crystal; case; theory; remark; result
non-crystalline GeO2; one triplet O2 molecule, at one cell's bottleneck, in a ring of 7 Ge and 7 O atoms, centred 2.24 Å from the nearest atom of the undisturbed glass, closest contact O to O 2.53 Å, at the transition state; r2SCAN+rVV10; "a learned potential made the glass; the search can miss sites where the gas takes an electron or reacts"; "highest harmonic frequency of the guest (host atoms fixed) 1610 cm^-1; 2nd largest harmonic wavenumber of the guest species with the host immobilized 230 cm^-1; harmonic wavenumber ν̃ of the 3rd highest guest mode in a rigid glass matrix 220 cm^-1; 4th highest harmonic frequency from the guest-only partial Hessian 180 cm^-1; 5th highest harmonic frequency from the guest-only partial Hessian 70 cm^-1"
non-crystalline La2Si2O7; one Ne atom, at rest in the deepest energy well of a single cell, centered 2.55 Å from the closest atom of the undisturbed matrix, with a closest contact of 2.59 Å between Ne and O; r2SCAN+rVV10; a learned potential made the glass; "highest harmonic frequency of the guest (host atoms fixed) 190 cm^-1; 2nd largest harmonic wavenumber of the guest species with the host immobilized 150 cm^-1; harmonic wavenumber ν̃ of the 3rd highest guest mode in a rigid glass matrix 120 cm^-1"